Calculated properties

According to DFT-r2SCAN, the recoil ejection of O from the surface of fluorinated α-Al2O3(0001), with 15.3 bridging F per nm² (O sitting 2.07 Å below the top atom, 4-fold coordinated to substrate Al, kicked straight out along the normal, lateral cell area 1.37 nm², 0 K) has a mean length of its O-Al bonds to the surface (before the kick) of 1.91 Å, a net Bader charge of the kicked oxygen atom prior to recoil of -1.66 e and a mean partial charge from Bader analysis on the aluminum attached to it before momentum transfer of 2.52 e.